Simulation summary

Compound	System	Method	Remark	Result
clean Ru(0001) surface	surface Ru atom (bonded to 9 Ru, and to C and Ga of the adsorbate; 0.1 Å above the adsorbate-free surface's top heavy atom; one of 3 alike) beside intact adsorbed GaEt3, at a coverage of 0.99/nm²	r2SCAN ΔSCF on r2SCAN+rVV10 geometries	its lab check passed, but had no case like this; at best metastable, as a reacted form is lower	ruthenium 3d5/2 electron binding energy below the Fermi level after calibration against a single experimental peak 279.72 eV; Ru 3d5/2 CLS relative to the substrate component -0.28 eV; Ru 3d5/2 CLS in the initial-state approximation, relative to the substrate peak -0.23 eV; Ru 3d5/2 core-level shift from the substrate line (final-state part only) -0.05 eV
TMS-functionalized α-cristobalite SiO₂(101) with 2.4 O-TMS and 2.4 OH per nm²	Ru atom (in O4Ru; bonded to 4 O) of reacted RuO4 (turned into CH3O4Ru (with CH3 from the slab, on Si)), at a coverage of 0.61/nm²	PBEsol ΔSCF on r2SCAN+rVV10 geometries	its lab check passed, but had no case like this; one of several forms of this termination; its calibration, in a metal, may not carry over; other products may be lower; less sure, as electrons probably drifted into a level that the hole pulls down; functionals disagree widely; less sure for a transition metal in a compound	Ru 3d5/2 binding energy (referenced to the vacuum level of the adsorbate-free surface, calibrated to one measured line) 290.30 eV
clean RuAl(110)	surface Ru atom (bonded to 6 Al and 4 Ru, and to Si of the adsorbate; 0.1 Å above the adsorbate-free surface's top heavy atom) beside reacted SiH2 (split into SiH (on Ru) and H (on Ru)), at a coverage of 1.00/nm²	r2SCAN ΔSCF on r2SCAN+rVV10 geometries	its lab check passed, but had no case like this; its calibration, in a metal, may not carry over; other products may be lower	ruthenium 3d5/2 electron binding energy below the Fermi level after calibration against a single experimental peak 278.89 eV
clean Rh(111) surface	Ru atom (bonded to 7 C, and to 3 Rh of the surface) of intact adsorbed Ru(EtCp)2, at a coverage of 1.01/nm²	RPBE ΔSCF on r2SCAN+rVV10 geometries	its lab check passed, but had no case like this; partly dissociated, with a bond stretched by over 18%; its calibration, in a metal, may not carry over; less sure for a transition metal in a compound	ruthenium 3d5/2 electron binding energy below the Fermi level after calibration against a single experimental peak 279.87 eV